Simulation summary

At the PBEsol level, the band of the umbrella of CH3 bonded to N (6 modes per cell) at the reacting site after the step S-H* + Hf(NMe2)4 → S-Hf(NMe2)3* + HNMe2 on Ge(100)-(2×1) with 0.5 ML SH and 0.5 ML H (one of each on every dimer, SH all on one side of the row) (1.3 nm² cell) (remark: not checked against measurements; the product may have lower forms; rough, from few k-points) shows a per-cell infrared absorption intensity summed over x and y in the surface plane of 19 km/mol.
According to optB88-vdW//rev-vdW-DF2, the reaction Ru(Me-amd)2(CO)2* → Ru(CH3NC(CH3)NCH2)(Me-amd)(CO)2* + H* on Ru(0001) precovered with 3.8 NH per nm² (1.59 nm² cell, Me-amd: N,N'-dimethylacetamidinate) (remark: the same calculation in rev-vdW-DF2 missed its lab check on clean surfaces' barriers) has an activation barrier relative to the adsorbed reactant of 0.57 eV and an energy of the activated complex relative to the reactant in the gas phase of -3.05 eV.
At the ωB97M-V/SMD//B3LYP-D4 level, Si–N bond cleavage in SiF₃-NHCH₃ (a cluster model of SiCN) by HF₂⁻ in aqueous solution (3 further explicit waters, etchant at 1 mol/L, associative path) (remark: this method missed its lab check) shows a Gibbs free energy of the fourth transition state (Si-N bond cleavage) relative to the separated reactants at 25 °C of -57.0 kJ/mol and a Gibbs free energy of the product complex relative to the separated reactants at 25 °C of -114.0 kJ/mol.
According to HSE06-D3(BJ)//r2SCAN+rVV10, the reaction O-SiH2(NEt2)* + H2O2 → O-SiH2(OOH)* + HNEt2 (co-reactant's ligand exchange; following O-H* + SiH2(NEt2)2 → O-SiH2(NEt2)* + HNEt2; the grafted Si is bonded to one O of the surface) on hydroxylated α-cristobalite SiO₂(101) (single silanols, 4.9 OH/nm²) (1.63 nm² cell) (remark: not checked against measurements) has an E(pre-reaction complex) − E(surface) − E(gas-phase reactant) of -0.64 eV and a net energy change from isolated reactants to isolated products at the most favorable site examined of -0.33 eV.